Computed values

With r²SCAN on r²SCAN+rVV10 geometries, we obtain for a Zr atom (in a molecule with no bond to the surface; bonded to 3 N and 5 C) of intact adsorbed ZrCp(NMe2)3 on silylated SiO2 (α-cristobalite, (101) face) with 2.4 –OSi(CH₃)₃ and 2.4 residual OH per nm² (0.61 nm⁻² coverage) (remark: one of several forms of this termination) a Bader charge of Zr (ground state) of 2.27 e, a Bader charge of Zr (with the core hole, counting its charge) of 2.14 e and an adsorbate's gain of Bader electrons with the core hole (which overstates the charge transfer) of 0.05.
With rev-vdW-DF2//r²SCAN+rVV10, we obtain for SiH(NMe2)3 adsorbed on Si(100)-(2×1), with one F on each dimer atom (molecularly adsorbed at 0.85 per nm²) (remark: not checked against measurements) an adsorption energy (negative if bound) of -0.52 eV.
With optB88-vdW//rev-vdW-DF2, we obtain for CH3_ad on the iridium (211) facet already bearing Cp ligands at a surface density of 1.6 nm⁻² (slab cell with a surface area of 1.82 nm²) (remark: the same calculation in rev-vdW-DF2 missed its lab check on clean surfaces; the clean surface's cell may differ in width) a change in adsorption energy from the clean surface (positive if weaker) of 0.11 eV.
With r²SCAN on HSE06 geometries, we obtain for gallium at the silicon position next to a carbon vacancy defect in 4H-SiC (4H polytype, charge 0, spin 1/2, on the hexagonal site of Si and the quasi-cubic site of C, about Cs symmetry, nucleus: Si with 3 C at 1.87 to 1.89 Å, with the most spin) (remark: the isotropic part lacks core polarization) an isotropic ²⁹Si hyperfine coupling a of -431 MHz and an axial ²⁹Si hyperfine coupling b (A∥ = a + 2b) of -47.1 MHz.
Calculations on a lone Bi adatom at a step of Nb(110) whose edge runs along a close-packed row with DFT (PBEsol) (remark: the same calculation in r2SCAN+rVV10 missed its lab check on metal adatoms) yield an adsorption energy at the step's foot, from the free atom (negative if bound) of -5.132 eV.
Calculations on technetium at the zinc position in wurtzite ZnO (charge +2, spin 1/2, about Cs symmetry, nucleus: Zn with 4 O at 1.91 to 2.19 Å, 3.02 Å from the atom with the most spin) with DD-PBE0 on HSE06 geometries (remark: the ground state is unsure; the isotropic part lacks core polarization) yield an isotropic ⁶⁷Zn hyperfine coupling a of 17.5 MHz and an axial ⁶⁷Zn hyperfine coupling b (A∥ = a + 2b) of 0.47 MHz.
Calculations on Al(MeCp)I2 adsorbed on Al-terminated D023-ZrAl3(110) with rev-vdW-DF2 (remark: some starts fell apart, so it may be short-lived) yield a zero-point energy change on adsorption of -0.03 eV, a net Bader charge on the adsorbate of -1.19 e, a work function change on adsorption (one adsorbate per 1.47 nm²) of -0.17 eV and a highest harmonic wavenumber of the adsorbate of 3128 cm-1.
With DD-PBE0 on HSE06 geometries, we obtain for O on N's site next to Si on Al's site in wurtzite AlN (P63mc) (charge +1, spin 1/2, about Cs symmetry, nucleus: Al with 1 O at 1.82 Å and 3 N at 1.86 to 1.89 Å, 3.35 Å from the atom with the most spin, mean of 2 alike) (remark: this charge is never the stable one) a quadrupole coupling eQVzz/h of ²⁷Al of 6.42 MHz and a net spin on the atom (in its Voronoi cell) of 0.009 electrons.